Computed values

Calculations on a neutral Co-on-Au antisite in CoAuO₂ [P6₃/mmc] (32-atom cell) with LC-ωPBE yield a total spin magnetic moment of the cell of 2 μB.

With HSE06, we obtain for the (010) surface of Na4TlI5 [Immm] (13.2 Å film) an ionization potential of 6.10 eV.

With HSE06, we obtain for a neutral W monovacancy (site 2 of 4) in W₄STe₇ [Cm] (24-atom cell, from the pure elements) (remark: doubtful: it includes the strain energy of another functional's geometry) a formation enthalpy of 2.89 eV.

With OFR2, we obtain for a Cd substitutional on Hf in hexagonal hafnium diboride (1 in 8) (remark: doubtful: it includes the strain energy of another functional's geometry) a substitution energy of 5.89 eV.

With r2SCAN+D3(BJ), we obtain for Cu₄Zr₆ScY [I4mm] a ΔHf of -0.10 eV/atom.

With HSE06, we obtain for a neutral Zr vacancy (12-fold site) in Zr4N [Pm-3m] (40-atom cell) a D(E) averaged from about 0.4 eV below to about 0.4 eV above EF of 0.669 states/eV per atom.

With r²SCAN, we obtain for a neutral Zr-on-Au antisite in GaAuZr₄ [P4/mcc] (24-atom cell) a mean outward displacement of first-shell atoms from the defect site of 0.041 Å and a maximum host-atom displacement of 0.054 Å.

Calculations on Mo₄As₃P [Pm] with MACE-MPA-0 (machine-learned potential) yield a modulus of rigidity (Hill average) of 110.1 GPa, a VRH Young's modulus of 279.9 GPa, a highest Gamma-point phonon wavenumber of the calculated cell of 333.7 cm^-1, an E_mix (ref. MoAs and MoP, both Pnma) of 10.15 meV/atom, a Voigt-Reuss-Hill Poisson ratio ν_VRH of 0.271 and a longitudinal wave velocity of the polycrystalline aggregate of 6.455 km s⁻¹.